- (101) surface of α-cristobalite SiO2 with 4.9 Q³ silanols per nm², reaction O-H* + Si2Cl6 + NMe3 → O-Si(SiCl3)Cl2* + NMe3·HCl (first ligand exchange; SiCl3 = trichlorosilyl), 1.63 nm² cell: RPBE//r²SCAN+rVV10 (remark: not checked against measurements) E_co-ads (both molecules, before reaction), negative if bound 0.25 eV, reaction energy from separated reactants to separated products at the most favorable site found -0.29 eV
- a-Si3N4 (NH2 areal density = 4.3 nm⁻², NH areal density = 4.3 nm⁻²), etch step (*N)2SiF2 + HF(g) + HF(g) → (*N)SiF3 + *NH + HF(g) (HF breaking the Si-N back bond, with a second HF as the proton's relay; once the site has reacted with 1 HF), at the Si that starts bonded to F at 1.59, F at 1.60, N at 1.71 and N at 1.73 Å, whose 1.71 Å bond breaks, 1.16 nm² cell: RPBE//r²SCAN+rVV10 (remark: not checked against measurements; a proton is already shared or passed in the adsorbed state; one patch of a glass that a learned potential made; one site of one small amorphous model; the surface is metastable, as it has a lower form) simultaneous adsorption energy of both reactant molecules (below zero when bound) -0.86 eV
- Si(100)-(2×1), with one NH2 and one H on each dimer, and every NH2 on the same side of the row, etch step (*Si)2(*SiH)Si(NH2) + HF(g) + HF(g) → (*Si)2(*SiH)SiF + HF(g) + NH3(g) (HF replacing NH2, with a second HF as the proton's relay), 1.18 nm² cell: RPBE//r²SCAN+rVV10 (remark: not checked against measurements) simultaneous adsorption energy of both reactant molecules (below zero when bound) -0.94 eV, E(separated products) − E(separated reactants) -0.91 eV, ΔE (separated reactants → adsorbed products) -0.71 eV, product desorption energy (total for both gas molecules) -0.20 eV
- Ge(111), with one H on each top Ge atom, etch step (*Ge)SiH3 + HF(g) + H2O(g) → *GeH + H2O(g) + SiH3F(g) (HF breaking the last Si-Ge back bond, with H2O as the proton's relay), 1.25 nm² cell: HSE06-D3(BJ)//r²SCAN+rVV10 with a CCSD(T) cluster correction (remark: not checked against measurements) simultaneous adsorption energy of both reactant molecules (below zero when bound) -0.59 eV, E(separated products) − E(separated reactants) -0.80 eV, ΔE (separated reactants → adsorbed products) -1.23 eV, product desorption energy (total for both gas molecules) 0.44 eV
- amorphous Si2N2O with 1.7 NH2, 3.4 OH and 3.4 NH per nm², etch step (*N)(*O)2SiF + HF(g) + NH3(g) → (*N)(*O)SiF2 + *OH + NH3(g) (HF breaking the Si-O back bond, with NH3 as the proton's relay), at the Si that starts bonded to F at 1.59, O at 1.62, O at 1.62 and N at 1.70 Å, whose 1.62 Å bond breaks, 1.18 nm² cell: r²SCAN+rVV10 (remark: not checked against measurements; a proton is already shared or passed in the adsorbed state; one patch of a glass that a learned potential made; one site of one small amorphous model; the surface is metastable, as it has a lower form) simultaneous adsorption energy of both reactant molecules (below zero when bound) -1.73 eV
- bixbyite-structure Y2O3(111) after fluorination, 9.3 F·nm⁻², etch step *YF3 + *O + HF(g) + HF(g) → *YF3-F + *O-H + HF(g) (HF splitting its H-F bond over YF3 and O, with a second HF as the proton's relay), 1.94 nm² cell: rev-vdW-DF2//r²SCAN+rVV10 (remark: not checked against measurements; the surface has many forms, and lower ones may exist) simultaneous adsorption energy of both reactant molecules (below zero when bound) -1.34 eV, E(separated products) − E(separated reactants) 0.17 eV, ΔE (separated reactants → adsorbed products) -0.86 eV
- (10-10) face of GaN with one F adsorbed on each topmost Ga site and one H on each topmost N site, etch step *GaF + *NH + HF(g) + HF(g) → *GaF-F + *NH-H + HF(g) (HF splitting its H-F bond over GaF and NH, with a second HF as the proton's relay), 0.99 nm² cell: HSE06-D3(BJ)//r²SCAN+rVV10 (remark: not checked against measurements) simultaneous adsorption energy of both reactant molecules (below zero when bound) -1.05 eV, E(separated products) − E(separated reactants) 1.58 eV, reaction energy from separated reactants to separated products at the most favorable site found 0.92 eV, ΔE (separated reactants → adsorbed products) 1.15 eV